First-principles data

With r2SCAN+U, we obtain for MgVSi2O6 in C2/c a quadrupole coupling size (V) of 0.924 MHz, a highest NQR line (V) of 0.198 MHz, a field gradient Vzz (Si) of -3.84 ×10²¹ V/m² and a field gradient's asymmetry (Si) of 0.44.
With r2SCAN+rVV10, we obtain for ZnCoBaP in P4/nmm, no. 129 a quadrupole coupling size (Co) of 17.7 MHz, a highest NQR line (Co) of 3.80 MHz, a field gradient Vzz (Zn) of 2.51 ×10²¹ V/m², a field gradient's asymmetry (Zn) of 0.00, a quadrupole coupling size (Zn) of 7.42 MHz and a highest NQR line (Zn) of 2.23 MHz.
With r2SCAN+U, we obtain for NaCuPO4 in P212121 a quadrupole coupling size (Cu) of 81.9 MHz, a highest NQR line (Cu) of 43.7 MHz, a field gradient Vzz (P) of 1.19 ×10²¹ V/m² and a field gradient's asymmetry (P) of 0.60.
Calculations on MoLaO$_{4}$ in C2/c, no. 15 with r2SCAN+U yield a quadrupole coupling size (Mo) of 2.17 MHz and a highest NQR line (Mo) of 0.634 MHz.
With r²SCAN, we obtain for Al$_{2}$IrV in P4/mmm, no. 123 a quadrupole coupling size (Al) of 1.93 MHz and a highest NQR line (Al) of 0.578 MHz.
With r²SCAN, we obtain for Mo$_{2}$CaSi$_{2}$C in P4/mmm, no. 123 a quadrupole coupling size (Mo) of 9.77 MHz, a highest NQR line (Mo) of 2.83 MHz, a field gradient Vzz (Si) of 0.17 ×10²¹ V/m², a field gradient's asymmetry (Si) of 0.00, a field gradient Vzz (C) of 2.96 ×10²¹ V/m² and a field gradient's asymmetry (C) of 0.00.
With r²SCAN, we obtain for Ni5GaAl2 in Cmmm a quadrupole coupling size (Al) of 1.75 MHz and a highest NQR line (Al) of 0.522 MHz.
Calculations on GaMg$_{2}$SbN$_{4}$ in Pmn2$_{1}$, no. 31 with r²SCAN yield a quadrupole coupling size (Ga) of 6.02 MHz, a highest NQR line (Ga) of 3.07 MHz, a field gradient Vzz (Sb) of 2.76 ×10²¹ V/m², a field gradient's asymmetry (Sb) of 0.82, a quadrupole coupling size (Sb) of 36.2 MHz and a highest NQR line (Sb) of 9.86 MHz.
Calculations on TaCu$_{2}$Ge in P4/mmm, no. 123 with r²SCAN yield a quadrupole coupling size (Ta) of 884 MHz, a highest NQR line (Ta) of 189 MHz, a field gradient Vzz (Ge) of 15.4 ×10²¹ V/m², a field gradient's asymmetry (Ge) of 0.00, a quadrupole coupling size (Ge) of 73.2 MHz and a highest NQR line (Ge) of 12.2 MHz.
Calculations on alpha-PbO2-type germanium dioxide with r²SCAN yield a quadrupole coupling size (O) of 8.10 MHz and a highest NQR line (O) of 2.36 MHz.
Calculations on Pd$_{3}$GeAs in Pmc2$_{1}$, no. 26 with r²SCAN yield a quadrupole coupling size (As) of 67.8 MHz and a highest NQR line (As) of 34.3 MHz.
With r2SCAN+U, we obtain for ZnNiCrO$_{9}$P$_{2}$ in Pnma, no. 62 a quadrupole coupling size (Ni) of 15.7 MHz, a highest NQR line (Ni) of 8.84 MHz, a field gradient Vzz (Cr) of 7.69 ×10²¹ V/m², a field gradient's asymmetry (Cr) of 0.55, a quadrupole coupling size (Cr) of 27.9 MHz and a highest NQR line (Cr) of 14.6 MHz.
With r2SCAN+U, we obtain for K$_{3}$CrAs$_{2}$O$_{8}$ in P$\bar{3}$m1, no. 164 a quadrupole coupling size (As) of 69.3 MHz and a highest NQR line (As) of 34.7 MHz.
With r²SCAN, we obtain for TcSr$_{2}$LiN$_{4}$ in P2$_{1}$/m, no. 11 a quadrupole coupling size (Tc) of 9.53 MHz and a highest NQR line (Tc) of 1.49 MHz.
Calculations on RbGePo3 in P-1 with r2SCAN+rVV10 yield a quadrupole coupling size (Ge) of 23.7 MHz and a highest NQR line (Ge) of 3.75 MHz.
Calculations on NaV3(SO4)2(OH)6 in R-3m with r2SCAN+U yield a quadrupole coupling size (V) of 7.12 MHz, a highest NQR line (V) of 1.47 MHz, a field gradient Vzz (H) of 3.70 ×10²¹ V/m², a field gradient's asymmetry (H) of 0.06, a quadrupole coupling size (H) of 0.255 MHz and a highest NQR line (H) of 0.195 MHz.
Calculations on RuMoTi$_{2}$ in P4/mmm, no. 123 with r²SCAN yield a quadrupole coupling size (Mo) of 1.26 MHz, a highest NQR line (Mo) of 0.377 MHz, a field gradient Vzz (Ru) of -2.73 ×10²¹ V/m², a field gradient's asymmetry (Ru) of 0.00, a quadrupole coupling size (Ru) of 30.4 MHz and a highest NQR line (Ru) of 9.12 MHz.
With r2SCAN+rVV10, we obtain for CsMgI$_{3}$ (cesium magnesium iodide) in P6$_{3}$/mmc, no. 194 a quadrupole coupling size (Mg) of 0.399 MHz, a highest NQR line (Mg) of 0.120 MHz, a field gradient Vzz (I) of -15.9 ×10²¹ V/m², a field gradient's asymmetry (I) of 0.48, a quadrupole coupling size (I) of 265 MHz and a highest NQR line (I) of 76.3 MHz.
With r²SCAN, we obtain for Pd$_{6}$Mg$_{2}$BP in P$\bar{1}$, no. 2 a quadrupole coupling size (B) of 0.322 MHz, a highest NQR line (B) of 0.163 MHz, a field gradient Vzz (P) of 3.27 ×10²¹ V/m² and a field gradient's asymmetry (P) of 0.33.
With r²SCAN, we obtain for tetragonal copper manganese arsenide a quadrupole coupling size (Cu) of 3.12 MHz, a highest NQR line (Cu) of 1.56 MHz, a field gradient Vzz (As) of 1.60 ×10²¹ V/m², a field gradient's asymmetry (As) of 0.00, a quadrupole coupling size (As) of 12.0 MHz and a highest NQR line (As) of 6.00 MHz.
Calculations on delta′-Ti2N in I41/amd with r²SCAN yield a quadrupole coupling size (N) of 0.071 MHz and a highest NQR line (N) of 0.053 MHz.
With r²SCAN, we obtain for IrBiBa$_{2}$O$_{6}$ in P$\bar{1}$, no. 2 a quadrupole coupling size (Bi) of 25.4 MHz and a highest NQR line (Bi) of 4.20 MHz.
With r²SCAN, we obtain for LiO$_{2}$ (lithium superoxide) in Immm, no. 71 a quadrupole coupling size (O) of 13.8 MHz and a highest NQR line (O) of 3.73 MHz.
With r2SCAN+U, we obtain for CrBiCa$_{2}$O$_{6}$ in P2$_{1}$/m, no. 11 a quadrupole coupling size (Bi) of 187 MHz and a highest NQR line (Bi) of 30.7 MHz.
With r2SCAN+U, we obtain for NaLi$_{2}$NiCO$_{7}$P in P2$_{1}$, no. 4 a quadrupole coupling size (Ni) of 12.5 MHz, a highest NQR line (Ni) of 6.33 MHz, a field gradient Vzz (C) of 2.99 ×10²¹ V/m², a field gradient's asymmetry (C) of 0.06, a field gradient Vzz (P) of 0.58 ×10²¹ V/m² and a field gradient's asymmetry (P) of 0.66.
With r²SCAN, we obtain for InPdTh in P$\bar{6}$2m, no. 189 a quadrupole coupling size (In) of 119 MHz and a highest NQR line (In) of 19.7 MHz.
With r²SCAN, we obtain for Al$_{2}$CuPd in P4/mmm, no. 123 a quadrupole coupling size (Cu) of 6.21 MHz, a highest NQR line (Cu) of 3.11 MHz, a field gradient Vzz (Al) of -0.14 ×10²¹ V/m², a field gradient's asymmetry (Al) of 0.00, a quadrupole coupling size (Al) of 0.482 MHz and a highest NQR line (Al) of 0.145 MHz.
With r²SCAN, we obtain for Sn$_{2}$Co$_{2}$Ba in C2/c, no. 15 a quadrupole coupling size (Co) of 30.1 MHz, a highest NQR line (Co) of 6.12 MHz, a field gradient Vzz (Sn) of 18.2 ×10²¹ V/m² and a field gradient's asymmetry (Sn) of 0.71.
With r²SCAN, we obtain for SrAg2InGa in Imm2 a quadrupole coupling size (In) of 81.0 MHz, a highest NQR line (In) of 12.9 MHz, a field gradient Vzz (Ga) of -1.07 ×10²¹ V/m², a field gradient's asymmetry (Ga) of 0.16, a quadrupole coupling size (Ga) of 4.41 MHz and a highest NQR line (Ga) of 2.21 MHz.
With r2SCAN+rVV10, we obtain for InCs$_{3}$Sb$_{2}$ in Ibam, no. 72 a quadrupole coupling size (Sb) of 345 MHz and a highest NQR line (Sb) of 103 MHz.
Calculations on Ru$_{2}$Ni in C2/c, no. 15 with r²SCAN yield a quadrupole coupling size (Ru) of 33.9 MHz and a highest NQR line (Ru) of 9.82 MHz.
With r²SCAN, we obtain for SnLaCa$_{2}$N in P4/mmm, no. 123 a quadrupole coupling size (N) of 1.21 MHz and a highest NQR line (N) of 0.906 MHz.